Simulation summary

We ran r²SCAN on CaRuO3 (space group R-3c) and found that its μ0M is 0.41 T and its spin polarization at the Fermi level is -100 %.
We ran r²SCAN on orthorhombic ScCoNi (space group Imma) and found that its μ0M is 0.31 T and its spin polarization at the Fermi level is -44 %.